Calculated properties

r2SCAN gives ordered BaSe<sub>0.5</sub>Te<sub>0.5</sub> in #166 a mean atomic volume of 40.2 Å^3/atom. HSE06 gives the (010) facet of AgGaTe<sub>2</sub> (silver gallium telluride) in #14 (4.1 Å slab) a mean nearest-neighbour (NN) spacing of 2.577 angstrom, a distance between the top and bottom atomic planes of the slab of 3.244 angstrom and a smallest interatomic separation of 2.515 angstrom. LDA gives the Zr<sub>2</sub>MoGe<sub>2</sub> (100) surface in #127 (10.2 Å slab) a density of states N(E) averaged over approximately E<sub>F</sub> ± 0.2 eV of 0.857 states/eV per atom. optB88-vdW gives HfCu2 in P6/mmm a density of states N(E) averaged over approximately E<sub>F</sub> ± 0.2 eV of 0.481 states/eV per atom and a mean Fermi velocity ⟨v<sub>F</sub>⟩ of 4.541 10⁵ m/s. r2SCAN gives a slab model of the (110) surface of ScPtGaAl (~12 Å thick, indexed on the ordered crystal's axes) a work function φ of 3.36 eV. PBEsol predicts that the (11-20) surface of BaSrPtGe in R3m (6.6 Å film) has a work function φ of 2.88 eV. WC predicts that the ScNiP (001) surface in #62 (10.5 Å slab) (remark: doubtful: it includes the strain energy of another functional's geometry) has a specific surface energy of 2.35 J/m². HSE06 gives ordered Sr<sub>0.75</sub>Ca<sub>0.25</sub>O<sub>3</sub> in #5 a mean atomic volume of 13.9 Å^3/atom. PBEsol gives the point defect Sc<sub>Cu</sub> in chalcopyrite copper aluminum diselenide (on 1 of 8 sublattice sites) (remark: doubtful: the moment doesn't fit the electron count, so bands are partly filled on this k-mesh) a total spin magnetic moment of the cell of 1.555 μ_B and a maximum local spin moment of 0.601 μ_B. HSE06 predicts that MgZnIn<sub>2</sub>As<sub>2</sub>Se<sub>2</sub> in #6 has a mean atomic volume of 26.8 Å^3/atom. TPSS gives the point defect Ca<sub>i</sub><sup>0</sup> in CaC<sub>6</sub> in #194 (Ca-rich case, periodic cell with 42 atoms) (remark: doubtful: it includes the strain energy of another functional's geometry) an E<sub>f</sub> of 0.70 eV. r2SCAN+SOC predicts that the point defect Ti<sub>Ir</sub><sup>0</sup> in Ti<sub>2</sub>IrRh<sub>9</sub> in #123 (48-site supercell) has a density of states N(E) averaged over approximately E<sub>F</sub> ± 0.4 eV of 0.804 states/eV per atom.